Calculated properties

HSE12s run on CaAg6Ge2 (No. 123), -2% biaxial strain parallel to (001) finished: calculated VBM–CBM gap = 0.00 eV
HSE03 run on HfZrNi4Si4 (No. 65) finished: calculated VBM–CBM gap = 0.00 eV